Simulation summary

wurtzite gallium(III) nitride, P–Li complex (P_N–Li_Ga), charge -1, spin 1/2, about C3v symmetry, nucleus: Ga with 4 N at 1.89 to 1.97 Å, 3.62 Å from the atom with the most spin, mean of 6 alike by DD-PBE0 on HSE06 geometries -> ⁶⁹Ga quadrupole coupling constant -19.9 MHz, spin-up minus spin-down electron count in the atom's Voronoi cell -0.001 electrons